Simulation summary

| Compound | Case | Method | Remark | Defect level (+1/0) above EV of silicon [eV] | Defect level (0/-1) above EV of silicon [eV] |
|---|---|---|---|---|---|
| extra nitrogen atom in an interstitial position near the (001) Si/SiO₂ boundary (atomistic model 2) | bonded to 3 Si (charge +1) or 3 Si (charge -1), 1.3 Å into Si from interface 1 | r²SCAN | one site in one model; a metastable level in HSE06; includes a wider rearrangement of the stack; the defect moves or rebonds away from this site; the same calculation in HSE06 missed its lab check | 0.55 | 0.56 |